Task: estimate the DFT (r2SCAN) result for Gd₆Al₂SiS₁₄ (P3).
Answer: θCW -8.3 K